Simulation summary

Calculations on SrV<sub>4</sub>O<sub>9</sub> [P4/n] with r²SCAN+U yield a formation enthalpy of -2.65 eV atom⁻¹.